Simulation summary

r²SCAN gives barium carbonate (BaCO$_{3}$) [R3m] a largest electro-optic tensor element r$_{ij}$ of 2.97 pm/V, a maximum electro-optic figure of merit n³r of 15.2 pm/V and a maximum electro-optic figure of merit n³r/ε (ε along the field) of 1.83 pm/V. r2SCAN and r2SCAN+rVV10 gives BiIn3S4 [Cc] a largest electro-optic tensor element r$_{ij}$ of 7.79 pm/V, a maximum electro-optic figure of merit n³r of 229 pm/V and a maximum electro-optic figure of merit n³r/ε (ε along the field) of 14.6 pm/V. r2SCAN and r2SCAN+rVV10 predicts that TaCu$_{3}$Te$_{3}$S [R3m] has a largest electro-optic tensor element r$_{ij}$ of 1.62 pm/V, a maximum electro-optic figure of merit n³r of 39.5 pm/V and a maximum electro-optic figure of merit n³r/ε (ε along the field) of 4.55 pm/V. r2SCAN and r2SCAN+rVV10 predicts that molybdenum difluoride dioxide (MoO$_{2}$F$_{2}$) [Pmc2$_{1}$] has a largest electro-optic tensor element r$_{ij}$ of 16.4 pm/V, a maximum electro-optic figure of merit n³r of 81.4 pm/V and a maximum electro-optic figure of merit n³r/ε (ε along the field) of 15.5 pm/V. r2SCAN and r2SCAN+rVV10 gives TaAg$_{3}$Se$_{2}$S$_{2}$ [Cmm2] a largest electro-optic tensor element r$_{ij}$ of 0.70 pm/V, a maximum electro-optic figure of merit n³r of 7.46 pm/V and a maximum electro-optic figure of merit n³r/ε (ε along the field) of 1.44 pm/V. r2SCAN and r2SCAN+rVV10 gives SnOF$_{2}$ [Pca2$_{1}$] a largest electro-optic tensor element r$_{ij}$ of 2.35 pm/V, a maximum electro-optic figure of merit n³r of 11.8 pm/V and a maximum electro-optic figure of merit n³r/ε (ε along the field) of 0.75 pm/V. r2SCAN and r2SCAN+rVV10 predicts that In$_{2}$TeSe$_{2}$ [I4$_{1}$md] has a largest electro-optic tensor element r$_{ij}$ of 2.42 pm/V, a maximum electro-optic figure of merit n³r of 32.9 pm/V and a maximum electro-optic figure of merit n³r/ε (ε along the field) of 4.36 pm/V. r²SCAN gives Ag$_{3}$SO$_{4}$F [P$\bar{4}$3m] a largest electro-optic tensor element r$_{ij}$ of 0.47 pm/V, a maximum electro-optic figure of merit n³r of 2.98 pm/V, a maximum electro-optic figure of merit n³r/ε (ε along the field) of 0.34 pm/V and a refractive index (RI) of 1.851. r²SCAN predicts that palmierite-type strontium orthovanadate has a largest electro-optic tensor element r$_{ij}$ of 0.00 pm/V, a maximum electro-optic figure of merit n³r of 0.00 pm/V and a maximum electro-optic figure of merit n³r/ε (ε along the field) of 0.00 pm/V. r2SCAN and r2SCAN+rVV10 gives HfZrS6 [Pm] a largest electro-optic tensor element r$_{ij}$ of 1.43 pm/V, a maximum electro-optic figure of merit n³r of 17.5 pm/V and a maximum electro-optic figure of merit n³r/ε (ε along the field) of 2.97 pm/V. r²SCAN predicts that Ca2GaAlO5 [Ima2] has a largest electro-optic tensor element r$_{ij}$ of 1.02 pm/V, a maximum electro-optic figure of merit n³r of 6.80 pm/V and a maximum electro-optic figure of merit n³r/ε (ε along the field) of 0.50 pm/V. r²SCAN predicts that Ca$_{3}$C$_{3}$Se [P$\bar{6}$m2] has a largest electro-optic tensor element r$_{ij}$ of 1.46 pm/V, a maximum electro-optic figure of merit n³r of 14.5 pm/V and a maximum electro-optic figure of merit n³r/ε (ε along the field) of 1.17 pm/V.